{"formula": "rhombohedral ordered Mg₀.₂₅Zn₀.₇₅O", "sg": "R3m", "case": "-1% equibiaxial strain in (101̄0)", "xc": "rigid-ion Morse (force field)", "energy relative to the unstrained cell [meV/atom]": 1.272, "mean in-plane stress, positive in tension [GPa]": -1.715}
{"formula": "rhombohedral ordered In₁.₅Al₀.₅O₃", "sg": "R3", "case": "+1.6% (0001) biaxial strain, out-of-plane dimension fixed", "xc": "PET-OMat-S (machine-learned potential)", "energy relative to the unstrained cell [meV/atom]": 7.874, "mean in-plane stress, positive in tension [GPa]": 6.372}
{"formula": "tetragonal Cu₂NF", "sg": "P4̄m2", "case": "+1.5% equibiaxial strain in (001)", "xc": "PET-OMat-S (machine-learned potential)", "energy relative to the unstrained cell [meV/atom]": 2.099, "mean in-plane stress, positive in tension [GPa]": 1.855}
{"formula": "orthorhombic SnMgO₂", "sg": "Imma", "case": "ε_[010] = +0.5%, uniaxial", "xc": "DFT (LDA)", "energy relative to the unstrained cell [meV/atom]": 0.272, "uniaxial stress, positive in tension [GPa]": 1.074}
{"formula": "SiGe", "sg": "Pmma", "case": "+0.5% biaxial strain in the (001) plane", "xc": "PET-OMat-S (machine-learned potential)", "energy relative to the unstrained cell [meV/atom]": 0.468, "mean in-plane stress, positive in tension [GPa]": 0.683}
{"formula": "tetragonal NbHfPb₂O₆", "sg": "P4/mmm", "case": "+1.5% equibiaxial strain in (100)", "xc": "DFT-PBEsol", "energy relative to the unstrained cell [meV/atom]": 6.634, "mean in-plane stress, positive in tension [GPa]": 5.374}
{"formula": "orthorhombic NbVO₄", "sg": "Cmmm", "case": "+1% equibiaxial strain in (001)", "xc": "MACE-MPA-0 (machine-learned potential)", "energy relative to the unstrained cell [meV/atom]": 1.775, "mean in-plane stress, positive in tension [GPa]": 2.438}
{"formula": "diarsenic triselenide", "case": "2D slab, under an in-plane biaxial strain of +0.8%", "xc": "DFT-r2SCAN", "remark": "doubtful: it relaxed to a cell whose proportions differ from the given one's by over 8%", "energy relative to the unstrained cell [meV/atom]": 0.585, "mean in-plane stress, positive in tension [N/m]": 0.240}
{"formula": "Ga2SeS", "sg": "P3m1", "case": "+2% uniaxial strain along [1-100]", "xc": "SevenNet-0+D3(BJ) (machine-learned potential)", "energy relative to the unstrained cell [meV/atom]": 1.784, "uniaxial stress, positive in tension [GPa]": 1.252}
{"formula": "GeSi3O8", "sg": "C2", "case": "-1% biaxial strain in the (001) plane", "xc": "rigid-ion Morse (force field)", "energy relative to the unstrained cell [meV/atom]": 0.397, "mean in-plane stress, positive in tension [GPa]": -0.477}
{"formula": "Zr2Ta3C5", "sg": "C2/m", "case": "+1.5% biaxial strain in the (001) plane", "xc": "MACE-MPA-0 (machine-learned potential)", "energy relative to the unstrained cell [meV/atom]": 11.42, "mean in-plane stress, positive in tension [GPa]": 10.06}
{"formula": "orthorhombic LiAgS", "sg": "Cmcm", "case": "-2% equibiaxial strain in (010)", "xc": "PBE+D3(BJ)", "energy relative to the unstrained cell [meV/atom]": 2.140, "mean in-plane stress, positive in tension [GPa]": -0.946}